Calculated properties

We ran PBE0-D3(BJ)//ωB97X-D3(BJ) on the gas-phase dissociative electron attachment e⁻ + AsMe → As + CH3⁻ (remark: not checked against measurements) and found that its thermochemical threshold at 0 K is 2.49 eV. When the reaction Ti(N(CH3)2)3(Cp)* → Ti(N(CH3)2)2(Cp)* + N(CH3)2* on Al-terminated Al3Ti(110) is calculated with r2SCAN+rVV10//rev-vdW-DF2 (remark: the same calculation in rev-vdW-DF2 missed its lab check; may include the slab's own magnetism), the intrinsic activation energy of the surface step, from the adsorbed reactant is 0.39 eV and the transition-state level on the energy profile, with the gas-phase reactant as zero is -0.80 eV. We ran HSE06 + one-dimensional multiphonon theory on a copper substitutional in silicon (Si) (spin-polarized, total moment 0 μB at charge state -1 and 1 μB at charge state -2) (remark: the spin is unsure; such values missed their lab check badly, and real capture can be far faster) and found that its direct multiphonon electron capture cross-section at 300 K, charge state -1 is 3.3e-17 cm², its direct multiphonon electron capture cross-section at 150 K, charge state -1 is 1.1e-17 cm², its direct multiphonon electron capture cross-section at 450 K, charge state -1 is 4.9e-17 cm², its direct multiphonon rate coefficient for electron capture at T = 300 K into the defect with initial charge q = -1 is 6.8e-10 cm³/s and its activation energy of the electron capture cross-section near 300 K, charge state -1 is 0.03 eV. When an O atom (bonded to 2 Ga and 1 Zn at 1.88 to 1.92 Å) in amorphous oxide with a metal composition of In:Ga:Zn = 4:1:1 (quenched, defect-free, sample ID 3) is calculated with r2SCAN meta-GGA (remark: such values missed their lab check; a learned potential made the glass), the electric quadrupole coupling constant C_Q of the O-17 nucleus is 3.48 MHz and the EFG asymmetry parameter η is 0.50. We ran HSE06 on r2SCAN geometries (VASP) on Cd_Ga at the (110) APB in gallium phosphide (GaP) (F-43m) (after in-plane rigid-body translation from the ideal configuration, in the -1 charge state) (remark: not checked against measurements; the reference site may not be converged) and found that its E_seg at the site nearest the fault plane, negative for binding is 0.264 eV and its minimum segregation energy among sites near the fault, negative if attractive is -0.163 eV. We ran rev-vdW-DF2//r2SCAN+rVV10 on the InCl3/amorphous InGaZnO4 adsorption system with a bare substrate (adsorbed without dissociation, 0.86/nm²) (remark: not checked against measurements; one small patch, and a learned potential made the glass; counts from the monomer, though the vapour can be largely dimers) and found that its E_ad (negative values indicate attraction to the surface) is -2.91 eV. We ran r2SCAN+rVV10 on a wurtzite AlN(0001) capacitor with short-circuited Ag(111) electrodes (8-cation-layer film, fcc Ag electrodes strained to the film's lattice, monodomain, sharp interfaces) (remark: not checked against measurements) and found that its minimum principal strain of the electrode matched to the film (tensile positive) is -5.3 % and its higher principal epitaxial strain of the electrode on the film (tensile positive) is -5.3 %. When an aluminum-for-silicon substitution in α-quartz silica (P3221) (charge -1, atom: Si with 4 O at 1.58 to 1.64 Å, 3.1 Å from the defect) is calculated with HSE06 ΔSCF on r2SCAN geometries (remark: such values missed their lab check; the frozen core may make Si's shifts 10 to 20% too large), the Si 2p core-level shift relative to the perfect crystal is -1.36 eV. We ran RPBE//rev-vdW-DF2 on the reaction Ru(cymene)(chd)* → Ru(cymene)* + chd* on Ru(0001) (chd: 1,3-cyclohexadiene, cymene: p-cymene) (remark: the path may rise further; only an estimate, as no saddle converged) and found that its transition-state level on the energy profile, with the gas-phase reactant as zero is 1.79 eV. When an unsupported (001) nanosheet comprising 6 cationic layers of orthorhombic Pca21-Hf0.5Zr0.5O2 (polar c axis, alternating Hf and Zr planes, 1×2 supercell, 3 OH⁻ adsorbed on the positive surface and 3 H⁺ on the negative surface per 53 Å² cell) is calculated with LDA on r2SCAN+rVV10 geometries (remark: not checked against measurements; includes the effect of the field from its faces' net charge; rough, as the bare film leaves this phase), the formation energy per pair of surface charges from the clean film and H2O (negative when energetically favoured) is -2.402 eV. We ran G0W0@r2SCAN + r2SCAN relaxation energies on an arsenic-for-oxygen substitution in zinc oxide (ZnO) (remark: the host's gap may be too narrow; not converged with the cell's size; not checked against measurements) and found that its (1−/0) CTL above the VBM is 2.31 eV. Experiment gives ZnO (P63mc) a defect level above the valence band of 0.18 eV (for As, acceptor, activation energy). When orthorhombic antipolar ZrO2 (space group No. 61, Pbca) containing titanium on 6.25% of its cation sites (+3% biaxial strain relative to the polar phase's (111) plane, lowest-energy orientation for this phase, one Zr30Ti2O64 SQS cell) is calculated with HSE06 on r2SCAN+rVV10 geometries (remark: not checked against measurements; the polar phase is strongly distorted), the E_HOMO − E_HOMO(polar Pca2_1 film), anion-aligned is 0.03 eV and the conduction band minimum relative to that of the polar Pca21 film (aligned at the anions) is -0.25 eV.